{"compound": "Sc2FeRu3C2P2", "space_group": "Cm", "system": "-1.6% biaxial strain in the (100) plane", "method": "DFT (LDA)", "density of states within about 0.2 eV of the Fermi level [states/eV per atom]": 0.414}
{"compound": "trigonal Sn3S4Te2", "space_group": "No. 156", "system": "+1% biaxial strain parallel to (0001)", "method": "SCAN+rVV10", "volume [Å³ per atom]": 26}